| compound | space group | system | method | result |
|---|---|---|---|---|
| SrNi2As2 | - | (101)-oriented film, ≈8-Å-thick layer with the outermost As substituted by Sb, indices in the ordered crystal's lattice basis | GGA-PBEsol | ⟨dNN⟩ 2.472 Å; distance between the outermost atomic planes 7.287 Å; substituent–host NN distance in the slab 2.427 Å |
| GaAlPSb (11-20) surface | P3m1 | 4.1 Å thick | GGA-PBEsol | ⟨dNN⟩ 2.376 Å; film thickness (nucleus to nucleus) 3.006 Å; minimum distance between any two atoms 2.288 Å |
| Mg2Ni (1 0 1) surface | I4/mcm | 4.0 Å thick | LDA | ⟨dNN⟩ 2.428 Å; film thickness (nucleus to nucleus) 2.680 Å; minimum distance between any two atoms 2.278 Å |
| tungsten disilicide | - | (001)-oriented film, t ≈ 12 Å, outermost Si atoms replaced with Ge | GGA-PBE | ⟨dNN⟩ 2.623 Å; distance between the outermost atomic planes 10.83 Å; substituent–host NN distance in the slab 2.743 Å |
| nickel monoboride (0 0 1) surface | Cmcm | 7.4 Å thick | GGA-PBEsol | ⟨dNN⟩ 1.926 Å; film thickness (nucleus to nucleus) 5.843 Å; minimum distance between any two atoms 1.785 Å |
| MgHg2S2Se (11-20) surface | P3m1 | 8.5 Å thick | GGA-PBE | ⟨dNN⟩ 2.491 Å; film thickness (nucleus to nucleus) 6.829 Å; minimum distance between any two atoms 2.410 Å |
| GeSi2N4 (0 1 0) surface | P2_1/m | 6.0 Å thick | GGA-PBE | ⟨dNN⟩ 1.707 Å; film thickness (nucleus to nucleus) 4.994 Å; minimum distance between any two atoms 1.623 Å |
| CsCl-type TiRu (1 1 0) surface | - | 6.5 Å thick | GGA-PBE | ⟨dNN⟩ 2.616 Å; film thickness (nucleus to nucleus) 4.329 Å; minimum distance between any two atoms 2.576 Å |